Q: What does GGA-PBEsol give for a (110)-oriented surface of Ir₄Al [I4/m, No. 87] (8.5 Å slab)?
A: The density of states within about 0.2 eV of the Fermi level is 0.767 states/eV per atom.

Q: What does HSE give for a (110) film of ScIrGa2 (about 8 Å thick (on the ordered crystal's own axes), with Y for the outermost Sc)?
A: The density of states within about 0.2 eV of the Fermi level is 0.461 states/eV per atom.

Q: What does r²SCAN give for a (110)-oriented surface of Li₂CaGe [Fm3̄m, No. 225] (11.6 Å slab)?
A: The density of states within about 0.2 eV of the Fermi level is 0.192 states/eV per atom.

Task: estimate the r²SCAN result for the (100) surface of LaRh2B2N [I4/mmm] (7.7 Å film) (remark: doubtful).
Answer: density of states within about 0.2 eV of the Fermi level 0.306 states/eV per atom

Q: What does r2SCAN+SOC give for Hf₂As [P6̄2m, No. 189]?
A: The density of states within about 0.2 eV of the Fermi level is 0.727 states/eV per atom.

Q: What does r2SCAN+D3(BJ)-ATM give for the (110) surface of HfZr2NbN4 [P4/mmm] (9.0 Å film)?
A: The density of states within about 0.2 eV of the Fermi level is 0.306 states/eV per atom.

Task: estimate the r²SCAN result for the (110) surface of La3Zn2 [I4/mmm] (7.9 Å film) (remark: doubtful).
Answer: density of states within about 0.2 eV of the Fermi level 0.824 states/eV per atom

Task: estimate the LDA result for a (112̄0)-oriented surface of Zr₂S₃ [R3̄, No. 148] (12.3 Å slab).
Answer: density of states within about 0.2 eV of the Fermi level 0.421 states/eV per atom

Q: What does r²SCAN give for a (112̄0)-oriented surface of FeIr₂ [P3̄m1, No. 164] (6.7 Å slab)?
A: The density of states within about 0.2 eV of the Fermi level is 1.015 states/eV per atom, the spin polarisation near the Fermi level is -7.89 % and the largest spin moment on one atom is 3.378 μB.

Q: What does GGA-PBEsol give for a (101̄0)-oriented surface of LaNiAl₄Ge₂ [R3̄m, No. 166] (4.7 Å slab)?
A: The density of states within about 0.2 eV of the Fermi level is 0.527 states/eV per atom.

Task: estimate the GGA-PBEsol result for Mn₃Fe₂Co [Cmm2, No. 35].
Answer: density of states within about 0.2 eV of the Fermi level 1.591 states/eV per atom, spin polarisation near the Fermi level 24.69 % and largest spin moment on one atom 2.141 μB

Task: estimate the GGA-PBEsol result for a (100)-oriented surface of RhCo₂Ni [I4/mmm, No. 139] (3.6 Å slab) (remark: doubtful: two programs disagree under PBEsol).
Answer: density of states within about 0.2 eV of the Fermi level 1.217 states/eV per atom

Task: estimate the HSE result for a (010)-oriented surface of TiPt₂ [Immm, No. 71] (5.7 Å slab).
Answer: density of states within about 0.2 eV of the Fermi level 0.591 states/eV per atom

Q: What does GGA-PBEsol give for a (0001)-oriented surface of Co [P6/mmm, No. 191] (5.6 Å slab)?
A: The density of states within about 0.2 eV of the Fermi level is 1.069 states/eV per atom, the spin polarisation near the Fermi level is -68.80 % and the largest spin moment on one atom is 2.033 μB.

Q: What does AM05 give for a (112̄0)-oriented surface of BaSrMgPd [R3m, No. 160] (6.9 Å slab)?
A: The density of states within about 0.2 eV of the Fermi level is 0.584 states/eV per atom.

Task: estimate the HSE result for a (101)-oriented surface of Sc₅AuAl₄ [P4/mmm, No. 123] (9.9 Å slab).
Answer: density of states within about 0.2 eV of the Fermi level 0.527 states/eV per atom